Calculated properties

CsCl-type CoSi (Pm-3m), -0.75% biaxial strain in the (001) plane by MVS -> density of states within about 0.2 eV of the Fermi level 0.665 states/eV per atom, mean Fermi velocity 2.417 10⁵ m/s, spin polarisation near the Fermi level -68.96 %, largest spin moment on one atom 0.780 μB
trigonal TiZn$_{2}$ (#164) by PBEsol -> density of states within about 0.2 eV of the Fermi level 0.587 states/eV per atom, Drude plasma energy (mean over directions) 2.872 eV, Drude plasma energy (in the basal plane) 3.047 eV, Drude plasma energy (along c) 2.483 eV, resistivity times mean free path, ρλ (mean over directions) 18.35 10⁻¹⁶ Ω m², resistivity times mean free path, ρλ (in the basal plane) 16.42 10⁻¹⁶ Ω m²
trigonal HfS$_{3}$TeZr (#156) by optB88-vdW -> density of states within about 0.2 eV of the Fermi level 0.214 states/eV per atom, shear modulus (Hill average) 23.64 GPa, Young's modulus (Hill average) 58.58 GPa, elastic constant C11 118.6 GPa, elastic constant C12 26.06 GPa, elastic constant C13 12.22 GPa
tetragonal Fe$_{2}$MnPt (#139) by HSE06 (remark: not the ground state) -> density of states within about 0.2 eV of the Fermi level 0.530 states/eV per atom, spin polarisation near the Fermi level -59.19 %, largest spin moment on one atom 4.104 μB
tetragonal Co$_{5}$MoTi$_{4}$ (#123) by r2SCAN -> density of states within about 0.2 eV of the Fermi level 0.668 states/eV per atom, spin polarisation near the Fermi level 40.30 %, largest spin moment on one atom 1.359 μB
orthorhombic PdTi$_{5}$ (#65) by HSE06 -> density of states within about 0.2 eV of the Fermi level 0.822 states/eV per atom
cubic RhRu$_{7}$ (#225) by OFR2 -> density of states within about 0.2 eV of the Fermi level 1.006 states/eV per atom
HfSc2Au (P4/mmm) by r2SCAN+SOC -> density of states within about 0.2 eV of the Fermi level 0.854 states/eV per atom, mean Fermi velocity 2.918 10⁵ m/s
LaPdZnPb2 (I-4m2) by r2SCAN+SOC -> density of states within about 0.2 eV of the Fermi level 0.291 states/eV per atom
hexagonal CuGa$_{3}$Rh$_{2}$Sc$_{3}$ (#189) by HSE06 -> density of states within about 0.2 eV of the Fermi level 0.487 states/eV per atom
tetragonal AgBeCuGeTe$_{4}$ (#82) by r2SCAN+SOC -> density of states within about 0.2 eV of the Fermi level 0.143 states/eV per atom
tetragonal Ge$_{3}$Ta$_{2}$ (#139) by optPBE-vdW -> density of states within about 0.2 eV of the Fermi level 0.480 states/eV per atom